DFT results

## amorphous InGaZnO4 generated with a cooling rate of 3 K/ps, Ga atom (bonded to 4 O; 3.52 Å from the defect) at interstitial H (charge -1; as a hydroxyl; nearest metals Zn at 2.3 Å, Zn at 2.5 Å, In at 2.6 Å, In at 2.6 Å and Ga at 3.0 Å)
LAK on r2SCAN geometries results
remark: such values missed their lab check; a learned potential made the glass; it may ionize in a larger cell; metals trap two of the electrons, and in HSE06 such forms are almost never as stable as charge +1; the sign means little, as η is near 1
C_Q (e²qQ/h) of ⁷¹Ga: -13.9 MHz